Simulation summary

- Mg3Ga13 (No. 38), neutral magnesium vacancy (VMg) (next to 10 Ga and 2 Mg), 32-site supercell, μ_Mg at the Mg-rich limit: MACE-MPA-0 (machine-learned potential) formation energy E_f 0.58 eV